With harmonic transition-state theory on optB88-vdW//rev-vdW-DF2, we obtain for the step HCOOH* → HCO* + OH* on the (211) surface of iridium precovered with 1.6 (EtCp) per nm² (periodic surface cell of 1.82 square nanometres) (remark: the same calculation in rev-vdW-DF2 missed its lab check on clean surfaces' barriers; any barrier to entering the layer is left out) a log10(reaction probability per collision from the gas) at 300 °C, site blocking by the layer ignored of -0.1.
With harmonic transition-state theory on rev-vdW-DF2, we obtain for the reaction Rh(acac)(cod)* → Rh(acac)* + cod* on Rh(111) precovered with 7.6 O per nm² (1.57 nm² cell, acac: acetylacetonate, cod: 1,5-cyclooctadiene) (remark: this method missed its lab check on clean surfaces' barriers; the layer has a lower arrangement that the search missed; the layer rearranges into a higher form than its reference, and a lower one may exist; the search may have missed a lower arrangement of the layer; only an estimate, as no saddle converged; may be too fast, as any rise to the separated fragments isn't counted) a log10(reaction probability per collision from the gas) at 300 °C, site blocking by the layer ignored of -3.3.